Compound  Symmetry  Theory  Result
La2CuO4  Cmce  r²SCAN  electron mass (along a) 1.1 m_e; electron mass (along c) 1.2 m_e
CdPS4Tl  #11  r2SCAN+rVV10  electron mass (at 14° from c) 0.27 m_e; electron mass (along b) 0.43 m_e; electron mass (at 14° from the normal to the bc plane) 0.70 m_e
Cl6KPbSc  #163  r2SCAN+rVV10  electron mass (in the ab plane) 33 m_e
C8H19ClGaN  #2  r2SCAN+rVV10  electron mass (at 4° from [110]) 0.82 m_e; electron mass (at 20° from [1−1−1]) 1.2 m_e; electron mass (at 4° from [1−11]) 6.2 m_e
MnO6Sb2Te  #15  r2SCAN+U  electron mass (along b) 0.50 m_e; electron mass (at 2° from a) 0.68 m_e; electron mass (at 2° from the normal to the ab plane) 8.4 m_e
AuCsI4O12  #2  r²SCAN  electron mass (at 23° from [10−1]) 4.8 m_e; electron mass (at 13° from b) 7.3 m_e; electron mass (at 5° from [101]) 27 m_e
K2TlAsCl6  R3  r2SCAN+rVV10  electron mass (in the ab plane) 0.91 m_e; electron mass (along c) 0.81 m_e
NaRbTe5  #8  r2SCAN+rVV10  electron mass (at 28° from [101]) 0.058 m_e; electron mass (along b) 1.8 m_e; electron mass (at 11° from [10−1]) 2.6 m_e